DFT results

Compound	Space group	Case	Functional	Result	experimental value
tetragonal Mo2InNaO8	I-4, no. 82	-	r²SCAN+rVV10	formation energy per atom -2.14 eV atom⁻¹	-
tetragonal PdHfLi	P4/nmm, no. 129	-	r²SCAN	density 9.51 g/cm^3; energy above the lowest-energy combination of other phases -19 meV per atom; cohesive energy 4.53 eV atom⁻¹; N(E_F) 0.34 per eV per atom	-
orthorhombic Al2CdSiP4	Pmn2_1, no. 31	-	r²SCAN	K_0 87 GPa	-
monoclinic LuGdSiO5	P2_1/c, no. 14	-	HSE06	calculated band-gap energy 6.37 eV	-
tetragonal VSb2 (vanadium diantimonide)	I4/mcm, no. 140	spin-restricted	r²SCAN	formation energy per atom -0.06 eV atom⁻¹	-
monoclinic AgInS2O8	C2/m, no. 12	start: r²SCAN	GW (G₀W₀@r²SCAN)	calculated band-gap energy 5.84 eV	-
hexagonal Mn5Si3	P6_3/mcm, no. 193	-	HSE06	density 5.43 g/cm^3; energy above the lowest-energy combination of other phases 12 meV per atom	density 6.02 g/cm³ (X-ray)
triclinic WYCa5O5NF6 (111)	P1, no. 1	-	r²SCAN+rVV10	surface formation energy 0.84 J m-2	-
tetragonal Co2ZrSi2 (103)	I4/mmm, no. 139	spin-restricted	r²SCAN	surface formation energy 2.18 J m-2	-
Cu2Ni4(TeO6)(TeO3)2	P-1	-	r²SCAN+U	magnetic moment per atom 0.00 μB per atom	-
tetragonal In36Au17Pd	P4/mmm, no. 123	-	r²SCAN	formation energy per atom -0.32 eV atom⁻¹	-
MgPdTe	F-43m	(100) surface	r²SCAN	surface formation energy 0.67 J m-2	-
orthorhombic NiCoW4B4	Pmmm, no. 47	H_i center	r²SCAN	change in total magnetic moment of the cell on adding one H atom 0.00 μ_B	-
orthorhombic BaFeO4 (barium ferrate(VI))	Pnma, no. 62	-	r²SCAN+rVV10	maximum local magnetic moment 1.27 μ_B; magnetization 0.00 T; ferromagnetic stabilization energy relative to the lowest competing magnetic order -7 meV per magnetic atom	-
cubic Ni6MoSi (331)	Fm-3m, no. 225	-	r²SCAN	surface formation energy 2.21 J m-2	-
cubic NiMgLa4 (331)	F-43m, no. 216	spin-restricted	PBEsol	surface formation energy 0.94 J m-2	-